First-principles data

Q: What does r2SCAN give for YbB₂O₄Cl (P-1)?
A: The electrons per atom (filled shells, Yb 5d) is 1.1, the band centre from the valence band top (filled shells, Yb 5d) is -3.17 eV, the electrons per atom (filled shells, Yb 4f) is 13.1, the band centre from the valence band top (filled shells, Yb 4f) is -1.77 eV, the electrons per atom (filled shells, B 2p) is 1.1 and the band centre from the valence band top (filled shells, B 2p) is -5.75 eV.